First-principles data

* BaPdP [P63/mmc], (11-20) surface, 10.4 Å film: MACE-MPA-0 (machine-learned potential) surface energy 0.8 J/m2
* BaMgAu₂Zn [I-4m2], (100) surface, 4.3 Å thick film: HSE06 hybrid DFT (remark: doubtful: it includes the strain energy of another functional's geometry) surface energy 0.7 J/m2
* AgAl₇ [R-3m], (11-20) surface, 4.3 Å thick film: DFT-LDA (remark: doubtful: it includes the strain energy of another functional's geometry) surface energy 1.2 J/m2
* TiPtSi2 [Pmn21], (010) surface, 5.6 Å film: PET-OMat-S (machine-learned potential) surface energy 1.4 J/m2
* K₂Li₂SnTe₄ [Fmm2], (110) surface, 8.6 Å thick film: HSE06 hybrid DFT (remark: doubtful: it includes the strain energy of another functional's geometry) surface energy 0.2 J/m2
* PdZn₃ [I4/mmm], (100) surface, 7.4 Å thick film: r2SCAN+SOC (remark: doubtful: it includes the strain energy of another functional's geometry) surface energy 1.4 J/m2
* TaNbC [P3m1], (11-20) surface, 4.7 Å thick film: MS-B86bl (remark: doubtful: it includes the strain energy of another functional's geometry) surface energy 3.2 J/m2
* Li₃Tl₂Br₅ [C2/m], (010) surface, 6.3 Å thick film: GAM (remark: doubtful: it includes the strain energy of another functional's geometry) surface energy 0.2 J/m2
* TaRh8 [I4/mmm], (110) surface, 11.4 Å film: WC (remark: doubtful: it includes the strain energy of another functional's geometry) surface energy 2.6 J/m2
* Co2BiO6 [P-31m], (11-20) surface, 9.7 Å film: r2SCAN meta-GGA surface energy 1.2 J/m2
* MgY₅Sc₄ [P4/mmm], (110) surface, 9.7 Å thick film: HISS (remark: doubtful: it includes the strain energy of another functional's geometry) surface energy 1.1 J/m2
* LiCaBi [Pnma], (010) surface, 11.7 Å thick film: DFT (PBEsol) surface energy 0.7 J/m2
* Ca₄Sn₂N [I4₁/amd], (001) surface, 21.5 Å thick film: HSE06 hybrid DFT (remark: doubtful: it includes the strain energy of another functional's geometry) surface energy 0.5 J/m2
* hexagonal close-packed elemental ruthenium, (10-11) surface, 6.1 Å thick film: r2SCAN+D3(BJ)-ATM surface energy 3.5 J/m2
* AgCu [P4/nmm], (101) surface, 8.3 Å film: DFT (PBEsol) surface energy 1.4 J/m2
* MnP-type nickel monosilicide [Pnma], (001) surface, 8.3 Å thick film: HSE06 hybrid DFT (remark: doubtful: it includes the strain energy of another functional's geometry) surface energy 2.0 J/m2